{"compound": "alpha-alumina", "system": "(Mg(Al)–H(i)) defect complex, μ_tot(q = +1) = 1 μB, μ_tot(q = 0) = 0 μB, q = +1 in a metastable atomic configuration", "method": "HISS", "remark": "one charge is never the lowest (negative U); such values missed their lab check", "vertical emission energy if radiative (electron capture at charge +1) [eV]": 6.80, "vertical photoionization energy (hole release from charge +1) [eV]": 2.65}